HSE06 on r2SCAN geometries run on a-In–Ga–Zn–O with cation ratio In:Ga:Zn = 2:3:1, O atom (bonded to 1 In, 2 Ga and 1 Zn at 1.87 to 2.20 Å), quenched structure 8, no defects (remark: such values missed their lab check; a learned potential made the glass) finished: oxygen-17 quadrupolar coupling C_Q = 3.23 MHz
r²SCAN run on amorphous In-Ga mixed oxide with a molar In-to-Ga ratio of 1:1, O atom (neighbours In at 2.04 Å (which has 5 O), In at 2.07 Å (5 O), In at 2.10 Å (5 O); 2.58 Å from the defect) at an O vacancy (charge +2; the missing O was bonded to 3 In and 1 Ga; nearest metals In at 2.4 Å, In at 2.5 Å, Ga at 2.7 Å, In at 2.7 Å and Ga at 3.2 Å) (remark: such values missed their lab check; a learned potential made the glass; the structure isn't a minimum in HSE06) finished: oxygen-17 quadrupolar coupling C_Q = 5.86 MHz, ηQ = 0.20